When antimony substituting for niobium (SbNb) (5-fold site) in Nb5Ba2O9 [P4/mmm, tetragonal] (1 in 10) is calculated with DFT (LDA) (remark: doubtful: it includes the strain energy of another functional's geometry), the energy of substitution is 5.49 eV.
We ran r²SCAN+D3(BJ)-ATM on platinum substituting for palladium (PtPd) in Pd2HfTe6 [P-3m1, trigonal] (1 in 8) and found that its energy of substitution is -0.36 eV.
When hafnium substituting for scandium (HfSc) in Co3ScB2 [P6/mmm, hexagonal] (1 in 6) is calculated with PET-MAD-S 1.6 (machine-learned potential), the energy of substitution is -0.17 eV.
When niobium substituting for vanadium (Nb_V) (site 2 of 3) in V5Ba5O14 [P-3m1, trigonal] (1 in 5) is calculated with DFT (LDA) (remark: doubtful: it includes the strain energy of another functional's geometry), the energy of substitution is 0.52 eV.
When tungsten substituting for titanium (WTi) (next to 1 Pd and 13 Ti) in PdTi4 [I4/mmm, tetragonal] (1 in 20) is calculated with PET-OMat-S (machine-learned potential), the energy of substitution is -0.15 eV.
We ran DFT-r2SCAN on cerium substituting for scandium (CeSc) in wolframite-type scandium niobate [P2/c, monoclinic] (1 in 4) and found that its energy of substitution is 0.67 eV.
When Fe substituting for Cu in Cu2ZnSiS4 [Pmn21] (1 in 8) is calculated with r²SCAN+rVV10 (remark: doubtful: it includes the strain energy of another functional's geometry), the energy of substitution is 0.83 eV.
We ran DFT (LDA) on lead substituting for magnesium (PbMg) in Pd9Mg2Ca [P4/mmm, tetragonal] (1 in 4) (remark: doubtful: it includes the strain energy of another functional's geometry) and found that its energy of substitution is 0.81 eV.
When bismuth substituting for arsenic (BiAs) (site 3 of 5) in Ga4In4P3As5 [Pm, monoclinic] (1 in 10) is calculated with DFT (LDA) (remark: doubtful: it includes the strain energy of another functional's geometry), the energy of substitution is 0.99 eV.
We ran DFT-PBEsol on cadmium substituting for zinc (CdZn) in ZnCaBaS3 [Cmcm, orthorhombic] (1 in 6) and found that its energy of substitution is 0.54 eV.
We ran DFT (LDA) on silicon substituting for phosphorus (SiP) in CuNaCsP [P2_1/m, monoclinic] (1 in 8) (remark: doubtful: it includes the strain energy of another functional's geometry) and found that its energy of substitution is 2.12 eV.
We ran WC on potassium substituting for barium (KBa) (site 1 of 2) in Ru2ScBa3O9 [P-3m1, trigonal] (1 in 6) (remark: doubtful: it includes the strain energy of another functional's geometry) and found that its energy of substitution is 3.09 eV.
When zinc-site boron (site 2 of 4) in orthorhombic Zn4S3Se [Pmc2_1] (1-in-16 replacement) is calculated with vdW-DF2 (remark: doubtful: it includes the strain energy of another functional's geometry), the energy of substitution is 3.68 eV.
When Ag substituting for In (8-fold site) in Sr3Mg2In9 [C2/m] (1 in 18) is calculated with DFT-PBEsol, the energy of substitution is -0.13 eV.
We ran MACE-MPA-0 (machine-learned potential) on Be substituting for C in C [Fd-3m] (1 in 54) and found that its energy of substitution is 4.80 eV.
We ran optB88-vdW on Pt substituting for Te (site 3 of 5) in Ga7Te10 [R32] (1 in 20) (remark: doubtful: it includes the strain energy of another functional's geometry) and found that its energy of substitution is 1.11 eV.
We ran optPBE-vdW on tin substituting for iridium (SnIr) in Ir3Nb [Pm-3m, cubic] (1 in 24) and found that its energy of substitution is 1.57 eV.
When zirconium substituting for titanium (ZrTi) (site 2 of 2) in β-bismuth tetratitanate (1 in 8) is calculated with MS-PBEl (remark: doubtful: it includes the strain energy of another functional's geometry), the energy of substitution is -0.74 eV.
When silicon substituting for phosphorus (SiP) (site 4 of 6) in AlB2P3 [P3m1, trigonal] (1 in 18) is calculated with TM (remark: doubtful: it includes the strain energy of another functional's geometry), the energy of substitution is 1.59 eV.
We ran DFT-PBEsol on palladium substituting for silicon (PdSi) in Heusler Co2MnSi [Fm-3m, cubic] (1 in 8) and found that its energy of substitution is 2.33 eV.
When Zn substituting for Al (site 2 of 5) in In2Al5As7 [Cm] (1 in 15) is calculated with DFT-r2SCAN, the energy of substitution is 1.32 eV.
When Al substituting for In (site 2 of 3) in In3B3P5As [P3m1] (1 in 9) is calculated with DFT (LDA) (remark: doubtful: it includes the strain energy of another functional's geometry), the energy of substitution is -1.49 eV.
We ran DFT-HSE06 on Ni substituting for Au in Au2Zn3 [P-3m1] (1 in 18) and found that its energy of substitution is 0.40 eV.
We ran DFT-HSE06 on Cd substituting for Al in MgLaPt4Al2 [R-3m] (1 in 8) and found that its energy of substitution is 1.67 eV.